Relaxed structures from a DFT study of the ligand transfer F* + HCl → Cl* + HF, which hands Cl to a top Sn atom (originally bonded to 6 F) on SnF4(001)

They can include metastable forms and reference structures, such as a clean host or a free molecule. Learned potentials proposed many of the starting structures, and made any amorphous part.

A slab (120 F and 30 Sn atoms), relaxed in r2SCAN+rVV10 with the first 40 atoms held:
150
Lattice="12.8433 0 0 0.0001 12.8432 0 0 0 25" pbc="T T F"
F 6.421 -0.001 6
F 2.568 1.284 6
F 11.558 2.568 6.001
F 7.705 3.852 6
F 3.853 5.136 6
F 0 6.421 6
F 8.99 7.705 6
F 5.137 8.99 6
F 1.284 10.274 6
F 10.274 11.558 6
Sn 6.421 -0.001 7.871
F 4.495 0.642 7.851
F 10.916 0.641 7.852
Sn 2.568 1.284 7.872
F 0.641 1.926 7.852
F 7.064 1.926 7.851
Sn 11.558 2.568 7.872
F 3.21 3.21 7.852
F 9.632 3.211 7.852
Sn 7.705 3.852 7.872
F 5.779 4.495 7.852
F 12.201 4.494 7.852
Sn 3.852 5.137 7.872
F 1.926 5.779 7.852
F 8.348 5.779 7.852
Sn -0.001 6.421 7.871
F 4.495 7.063 7.851
F 10.916 7.063 7.852
Sn 8.99 7.705 7.872
F 0.642 8.347 7.852
F 7.063 8.348 7.852
Sn 5.137 8.989 7.872
F 3.21 9.632 7.852
F 9.633 9.632 7.852
Sn 1.284 10.274 7.872
F 5.779 10.916 7.852
F 12.201 10.916 7.852
Sn 10.274 11.558 7.872
F 1.927 12.2 7.852
F 8.348 12.2 7.852
F 0 -0.001 9.816
F 6.421 0 9.761
F 2.568 1.284 9.761
F 8.99 1.284 9.816
F 5.137 2.568 9.816
F 11.558 2.568 9.761
F 1.284 3.852 9.816
F 7.705 3.852 9.761
F 3.852 5.137 9.761
F 10.274 5.137 9.816
F 0 6.421 9.761
F 6.421 6.421 9.816
F 2.568 7.705 9.816
F 8.99 7.705 9.761
F 5.137 8.99 9.761
F 11.558 8.99 9.816
F 1.284 10.274 9.761
F 7.706 10.274 9.816
F 3.853 11.559 9.816
F 10.274 11.558 9.761
Sn 0 -0.001 11.706
F 4.495 0.642 11.706
F 10.916 0.641 11.706
Sn 8.99 1.284 11.706
F 0.642 1.926 11.706
F 7.064 1.926 11.705
Sn 5.137 2.568 11.706
F 3.21 3.21 11.705
F 9.632 3.21 11.706
Sn 1.284 3.852 11.706
F 5.779 4.495 11.705
F 12.201 4.495 11.706
Sn 10.274 5.137 11.706
F 1.926 5.779 11.705
F 8.348 5.779 11.705
Sn 6.421 6.421 11.706
F 4.495 7.063 11.706
F 10.916 7.063 11.705
Sn 2.568 7.705 11.706
F 0.642 8.347 11.705
F 7.064 8.347 11.705
Sn 11.559 8.99 11.706
F 3.21 9.632 11.705
F 9.632 9.632 11.706
Sn 7.706 10.274 11.706
F 5.779 10.916 11.706
F 12.201 10.916 11.705
Sn 3.853 11.558 11.706
F 1.926 12.201 11.705
F 8.347 12.201 11.705
F 0 -0.001 13.596
F 6.422 0 13.649
F 2.568 1.283 13.649
F 8.99 1.284 13.596
F 5.137 2.568 13.595
F 11.559 2.569 13.649
F 1.284 3.852 13.596
F 7.705 3.852 13.649
F 3.853 5.137 13.65
F 10.274 5.137 13.596
F 0 6.42 13.649
F 6.421 6.421 13.596
F 2.568 7.705 13.596
F 8.99 7.706 13.649
F 5.136 8.989 13.65
F 11.559 8.989 13.595
F 1.284 10.275 13.649
F 7.705 10.274 13.596
F 3.852 11.558 13.596
F 10.274 11.558 13.649
Sn 6.421 0 15.539
Sn 2.568 1.284 15.539
Sn 11.558 2.568 15.539
Sn 7.706 3.853 15.539
Sn 3.853 5.137 15.539
Sn 0 6.421 15.539
Sn 8.99 7.706 15.539
Sn 5.137 8.99 15.539
Sn 1.284 10.274 15.539
Sn 10.274 11.559 15.539
F 4.495 0.642 15.558
F 10.916 0.642 15.558
F 0.642 1.926 15.56
F 7.063 1.926 15.56
F 3.21 3.21 15.558
F 9.632 3.211 15.558
F 5.779 4.495 15.559
F 12.201 4.495 15.56
F 1.926 5.779 15.559
F 8.348 5.779 15.558
F 4.495 7.063 15.56
F 10.916 7.063 15.559
F 0.642 8.348 15.558
F 7.063 8.348 15.559
F 3.21 9.632 15.559
F 9.632 9.632 15.56
F 5.779 10.916 15.558
F 12.201 10.916 15.558
F 1.926 12.201 15.56
F 8.348 12.201 15.56
F 2.569 1.284 17.411
F 11.558 2.567 17.41
F 7.707 3.853 17.41
F 3.852 5.136 17.411
F 0 6.423 17.41
F 8.99 7.705 17.41
F 5.137 8.991 17.411
F 1.283 10.273 17.41
F 10.276 11.559 17.41
F 6.42 12.841 17.411

A slab (1 Cl, 120 F, 1 H and 30 Sn atoms), relaxed in r2SCAN+rVV10 with the first 40 atoms held:
152
Lattice="12.8433 0 0 0.0001 12.8432 0 0 0 25" pbc="T T F"
F 6.421 -0.001 6
F 2.568 1.284 6
F 11.558 2.568 6.001
F 7.705 3.852 6
F 3.853 5.136 6
F 0 6.421 6
F 8.99 7.705 6
F 5.137 8.99 6
F 1.284 10.274 6
F 10.274 11.558 6
Sn 6.421 -0.001 7.871
F 4.495 0.642 7.851
F 10.916 0.641 7.852
Sn 2.568 1.284 7.872
F 0.641 1.926 7.852
F 7.064 1.926 7.851
Sn 11.558 2.568 7.872
F 3.21 3.21 7.852
F 9.632 3.211 7.852
Sn 7.705 3.852 7.872
F 5.779 4.495 7.852
F 12.201 4.494 7.852
Sn 3.852 5.137 7.872
F 1.926 5.779 7.852
F 8.348 5.779 7.852
Sn -0.001 6.421 7.871
F 4.495 7.063 7.851
F 10.916 7.063 7.852
Sn 8.99 7.705 7.872
F 0.642 8.347 7.852
F 7.063 8.348 7.852
Sn 5.137 8.989 7.872
F 3.21 9.632 7.852
F 9.633 9.632 7.852
Sn 1.284 10.274 7.872
F 5.779 10.916 7.852
F 12.201 10.916 7.852
Sn 10.274 11.558 7.872
F 1.927 12.2 7.852
F 8.348 12.2 7.852
F 12.841 0 9.817
F 2.568 1.284 9.762
F 8.99 1.282 9.834
F 5.138 2.565 9.813
F 11.559 2.569 9.761
F 1.281 3.851 9.811
F 7.705 3.852 9.761
F 3.853 5.136 9.761
F 10.276 5.135 9.815
F -0.001 6.42 9.761
F 6.421 6.422 9.81
F 2.569 7.705 9.812
F 8.99 7.706 9.761
F 5.137 8.991 9.761
F 11.557 8.99 9.813
F 1.283 10.275 9.761
F 7.706 10.276 9.818
F 3.854 11.56 9.812
F 10.274 11.557 9.761
F 6.421 12.842 9.761
Sn -0.001 -0.001 11.707
F 4.504 0.639 11.709
F 10.915 0.64 11.714
Sn 8.99 1.283 11.725
F 0.631 1.93 11.707
F 7.064 1.925 11.71
Sn 5.138 2.568 11.702
F 3.211 3.211 11.699
F 9.633 3.209 11.71
Sn 1.284 3.852 11.7
F 5.784 4.493 11.7
F 12.199 4.49 11.712
Sn 10.273 5.136 11.704
F 1.926 5.779 11.698
F 8.346 5.774 11.701
Sn 6.421 6.422 11.7
F 4.495 7.061 11.7
F 10.915 7.063 11.703
Sn 2.568 7.705 11.702
F 7.063 8.347 11.703
F 0.643 8.351 11.698
Sn 11.559 8.989 11.703
F 3.213 9.631 11.699
F 9.634 9.638 11.71
Sn 7.706 10.275 11.708
F 5.781 10.922 11.71
F 12.193 10.918 11.709
Sn 3.852 11.558 11.701
F 1.926 12.199 11.7
F 8.349 12.2 11.715
F 2.563 1.287 13.621
F 8.987 1.289 13.617
F 5.142 2.577 13.592
F 1.285 3.856 13.589
F 3.855 5.141 13.638
F 10.267 5.139 13.594
F 0.007 6.441 13.634
F 6.425 6.411 13.59
F 2.57 7.704 13.592
F 8.986 7.699 13.64
F 5.133 8.975 13.64
F 11.556 8.993 13.593
F 1.287 10.266 13.64
F 7.705 10.267 13.597
F 3.854 11.555 13.59
F 0.001 12.838 13.596
F 6.464 0.015 13.678
F 11.517 2.546 13.678
F 7.723 3.825 13.656
F 10.252 11.597 13.685
F 4.493 0.657 15.501
Sn 2.568 1.284 15.512
F 0.644 1.916 15.524
F 3.206 3.213 15.539
Sn 7.706 3.851 15.544
F 5.783 4.49 15.544
F 12.196 4.506 15.501
Sn 3.852 5.135 15.527
Sn 0 6.423 15.524
F 10.916 7.069 15.547
Sn 8.99 7.707 15.529
Sn 5.135 8.988 15.53
F 9.626 9.633 15.546
Sn 1.283 10.276 15.53
F 5.783 10.908 15.528
F 12.201 10.919 15.538
F 1.934 12.198 15.542
F 10.935 0.641 15.635
F 7.054 1.931 15.622
Sn 11.564 2.572 15.567
F 9.634 3.227 15.63
F 1.929 5.783 15.555
F 8.349 5.773 15.555
F 4.497 7.059 15.558
F 0.642 8.349 15.563
F 7.06 8.336 15.553
F 3.208 9.628 15.556
Sn 10.272 11.562 15.573
F 8.336 12.18 15.637
Sn 6.416 12.84 15.567
F 2.576 1.284 17.384
F 11.698 2.67 17.428
F 7.663 3.909 17.427
F 3.866 5.123 17.399
F 12.834 6.404 17.395
F 8.99 7.698 17.401
F 5.14 8.991 17.402
F 1.279 10.286 17.402
F 10.324 11.47 17.442
F 6.256 12.8 17.429
Cl 9.025 1.188 18.396
H 8.417 2.317 18.488

A slab (1 Cl, 119 F and 30 Sn atoms), relaxed in r2SCAN+rVV10 with the first 40 atoms held:
150
Lattice="12.8433 0 0 0.0001 12.8432 0 0 0 25" pbc="T T F"
F 6.421 -0.001 6
F 2.568 1.284 6
F 11.558 2.568 6.001
F 7.705 3.852 6
F 3.853 5.136 6
F 0 6.421 6
F 8.99 7.705 6
F 5.137 8.99 6
F 1.284 10.274 6
F 10.274 11.558 6
Sn 6.421 -0.001 7.871
F 4.495 0.642 7.851
F 10.916 0.641 7.852
Sn 2.568 1.284 7.872
F 0.641 1.926 7.852
F 7.064 1.926 7.851
Sn 11.558 2.568 7.872
F 3.21 3.21 7.852
F 9.632 3.211 7.852
Sn 7.705 3.852 7.872
F 5.779 4.495 7.852
F 12.201 4.494 7.852
Sn 3.852 5.137 7.872
F 1.926 5.779 7.852
F 8.348 5.779 7.852
Sn -0.001 6.421 7.871
F 4.495 7.063 7.851
F 10.916 7.063 7.852
Sn 8.99 7.705 7.872
F 0.642 8.347 7.852
F 7.063 8.348 7.852
Sn 5.137 8.989 7.872
F 3.21 9.632 7.852
F 9.633 9.632 7.852
Sn 1.284 10.274 7.872
F 5.779 10.916 7.852
F 12.201 10.916 7.852
Sn 10.274 11.558 7.872
F 1.927 12.2 7.852
F 8.348 12.2 7.852
F 0 -0.001 9.812
F 6.421 -0.001 9.761
F 2.57 1.283 9.761
F 8.984 1.281 9.818
F 5.139 2.562 9.818
F 11.557 2.568 9.761
F 1.283 3.852 9.812
F 7.705 3.851 9.761
F 3.853 5.135 9.761
F 10.274 5.138 9.813
F 0 6.421 9.761
F 6.422 6.421 9.812
F 2.568 7.704 9.813
F 8.99 7.707 9.761
F 5.137 8.991 9.761
F 11.56 8.99 9.813
F 1.285 10.274 9.761
F 7.703 10.279 9.819
F 3.858 11.561 9.819
F 10.273 11.558 9.761
Sn -0.001 0 11.702
F 4.501 0.64 11.719
F 10.917 0.64 11.7
Sn 8.99 1.284 11.708
F 0.639 1.927 11.7
F 7.061 1.92 11.719
Sn 5.136 2.568 11.708
F 3.209 3.21 11.701
F 9.632 3.212 11.7
Sn 1.283 3.852 11.702
F 5.78 4.495 11.7
F 12.2 4.496 11.702
Sn 10.273 5.138 11.703
F 1.925 5.779 11.702
F 8.349 5.783 11.701
Sn 6.421 6.421 11.702
F 4.494 7.06 11.701
F 10.918 7.063 11.703
Sn 2.568 7.705 11.703
F 0.642 8.346 11.703
F 7.062 8.347 11.701
Sn 11.559 8.99 11.703
F 3.211 9.63 11.701
F 9.633 9.632 11.701
Sn 7.706 10.274 11.709
F 5.781 10.921 11.72
F 12.204 10.915 11.701
Sn 3.853 11.558 11.709
F 1.926 12.201 11.7
F 8.342 12.203 11.719
F -0.001 -0.001 13.592
F 2.551 1.287 13.637
F 9.008 1.293 13.597
F 5.128 2.586 13.597
F 11.565 2.572 13.644
F 1.283 3.855 13.593
F 7.712 3.87 13.637
F 3.849 5.144 13.645
F 10.277 5.137 13.593
F 0.001 6.421 13.649
F 6.421 6.421 13.593
F 2.566 7.704 13.593
F 8.993 7.7 13.646
F 5.132 8.972 13.64
F 11.559 8.988 13.593
F 1.279 10.27 13.646
F 7.714 10.256 13.598
F 3.835 11.549 13.598
F 10.291 11.553 13.638
F 6.421 12.841 13.726
F 4.48 0.64 15.533
Sn 2.562 1.284 15.527
F 7.063 1.94 15.531
Sn 11.556 2.57 15.533
Sn 7.705 3.858 15.526
Sn 3.851 5.133 15.534
Sn 0 6.421 15.538
Sn 8.992 7.708 15.535
Sn 5.137 8.983 15.529
Sn 1.287 10.272 15.535
F 5.78 10.901 15.536
Sn 10.28 11.558 15.527
F 8.362 12.201 15.534
Sn 6.421 -0.001 15.619
F 10.928 0.64 15.553
F 0.64 1.932 15.565
F 3.207 3.209 15.55
F 9.632 3.214 15.553
F 5.782 4.506 15.553
F 12.199 4.495 15.561
F 1.925 5.776 15.562
F 8.355 5.78 15.566
F 4.487 7.061 15.568
F 10.918 7.065 15.56
F 0.645 8.346 15.562
F 7.061 8.335 15.557
F 3.211 9.629 15.556
F 9.635 9.632 15.556
F 12.202 10.908 15.565
F 1.914 12.203 15.557
F 2.578 1.282 17.4
F 11.547 2.567 17.406
F 7.7 3.842 17.4
F 3.854 5.121 17.406
F 12.842 6.42 17.41
F 8.991 7.715 17.407
F 5.142 8.998 17.403
F 1.293 10.275 17.407
F 10.267 11.565 17.401
Cl 6.421 0.003 17.884

A slab (1 Cl, 120 F, 1 H and 30 Sn atoms), relaxed in r2SCAN+rVV10 with the first 40 atoms held:
152
Lattice="12.8433 0 0 0.0001 12.8432 0 0 0 25" pbc="T T F"
F 6.421 -0.001 6
F 2.568 1.284 6
F 11.558 2.568 6.001
F 7.705 3.852 6
F 3.853 5.136 6
F 0 6.421 6
F 8.99 7.705 6
F 5.137 8.99 6
F 1.284 10.274 6
F 10.274 11.558 6
Sn 6.421 -0.001 7.871
F 4.495 0.642 7.851
F 10.916 0.641 7.852
Sn 2.568 1.284 7.872
F 0.641 1.926 7.852
F 7.064 1.926 7.851
Sn 11.558 2.568 7.872
F 3.21 3.21 7.852
F 9.632 3.211 7.852
Sn 7.705 3.852 7.872
F 5.779 4.495 7.852
F 12.201 4.494 7.852
Sn 3.852 5.137 7.872
F 1.926 5.779 7.852
F 8.348 5.779 7.852
Sn -0.001 6.421 7.871
F 4.495 7.063 7.851
F 10.916 7.063 7.852
Sn 8.99 7.705 7.872
F 0.642 8.347 7.852
F 7.063 8.348 7.852
Sn 5.137 8.989 7.872
F 3.21 9.632 7.852
F 9.633 9.632 7.852
Sn 1.284 10.274 7.872
F 5.779 10.916 7.852
F 12.201 10.916 7.852
Sn 10.274 11.558 7.872
F 1.927 12.2 7.852
F 8.348 12.2 7.852
F 0.002 0.001 9.811
F 6.421 -0.001 9.761
F 2.568 1.283 9.761
F 8.989 1.287 9.813
F 5.136 2.57 9.834
F 11.559 2.568 9.762
F 1.286 3.851 9.818
F 7.706 3.853 9.761
F 3.852 5.137 9.761
F 10.273 5.135 9.812
F 0 6.42 9.761
F 6.421 6.419 9.818
F 2.57 7.705 9.814
F 8.989 7.704 9.761
F 5.137 8.989 9.761
F 11.558 8.99 9.812
F 1.284 10.275 9.761
F 7.706 10.273 9.81
F 3.852 11.56 9.814
F 10.274 11.559 9.761
Sn -0.001 0 11.701
F 4.493 0.643 11.71
F 10.916 0.641 11.699
Sn 8.989 1.284 11.703
F 0.652 1.922 11.707
F 7.063 1.927 11.71
Sn 5.137 2.568 11.725
F 3.212 3.212 11.715
F 9.624 3.213 11.71
Sn 1.285 3.852 11.708
F 5.778 4.495 11.715
F 12.202 4.496 11.7
Sn 10.275 5.137 11.701
F 1.934 5.777 11.709
F 8.346 5.773 11.71
Sn 6.421 6.42 11.708
F 4.493 7.057 11.71
F 10.915 7.064 11.699
Sn 2.568 7.706 11.703
F 0.641 8.343 11.699
F 7.064 8.348 11.702
Sn 11.559 8.989 11.702
F 3.212 9.632 11.702
F 9.633 9.634 11.7
Sn 7.706 10.273 11.7
F 5.781 10.921 11.701
F 12.201 10.916 11.699
Sn 3.853 11.559 11.704
F 1.928 12.205 11.711
F 8.343 12.202 11.7
F 8.986 1.275 13.592
F 5.14 2.563 13.617
F 11.566 2.565 13.623
F 1.282 3.856 13.597
F 10.273 5.14 13.591
F 6.422 6.427 13.597
F 12.841 6.428 13.641
F 2.571 7.702 13.593
F 8.994 7.72 13.639
F 5.14 8.995 13.638
F 11.558 8.991 13.592
F 1.277 10.254 13.633
F 7.702 10.284 13.59
F 3.86 11.556 13.594
F 10.27 11.553 13.639
F 12.842 12.839 13.59
F 6.407 0.027 13.654
F 2.606 1.306 13.677
F 7.663 3.835 13.677
F 3.874 5.1 13.684
Sn 6.42 0.001 15.542
F 10.922 0.638 15.539
F 0.64 1.935 15.53
Sn 11.558 2.568 15.514
F 9.633 3.196 15.501
F 12.193 4.497 15.543
F 1.926 5.775 15.541
F 8.345 5.787 15.524
Sn 0.001 6.419 15.531
F 4.501 7.063 15.546
Sn 8.991 7.707 15.529
Sn 5.137 8.988 15.528
F 3.211 9.627 15.547
Sn 1.284 10.272 15.523
F 5.779 10.921 15.55
Sn 10.275 11.56 15.528
F 1.93 12.19 15.501
F 8.344 12.205 15.549
F 4.493 0.626 15.623
Sn 2.563 1.28 15.567
F 7.074 1.919 15.624
F 3.19 3.211 15.633
Sn 7.71 3.855 15.566
F 5.791 4.515 15.634
Sn 3.854 5.133 15.573
F 10.919 7.069 15.554
F 0.644 8.346 15.562
F 7.066 8.357 15.551
F 9.629 9.636 15.56
F 12.198 10.91 15.553
F 2.438 1.179 17.429
F 11.545 2.567 17.386
F 7.868 3.899 17.428
F 3.808 5.225 17.442
F 0.002 6.411 17.403
F 8.985 7.698 17.4
F 5.14 9 17.4
F 1.292 10.291 17.395
F 10.265 11.573 17.4
F 6.452 12.782 17.426
Cl 5.091 2.661 18.398
H 5.665 1.512 18.478
